Compound; Theory; Remark; Interlayer mass-transport rate per path, hopping mechanism, downward, at 25 °C [s⁻¹]; Interlayer mass-transport rate per path, hopping mechanism, downward, at 100 °C [s⁻¹]; Interlayer mass-transport rate per path, hopping mechanism, downward, at 250 °C [s⁻¹]; Interlayer mass-transport rate per path, hopping mechanism, downward, at 400 °C [s⁻¹]
isolated Au adatom at a close-packed step edge of Ir(100); transition-state theory on RPBE with r²SCAN+rVV10's prefactor; the same calculation in r2SCAN+rVV10 missed its lab check on barriers; 1500; 100000; 1.3e+07; 1.8e+08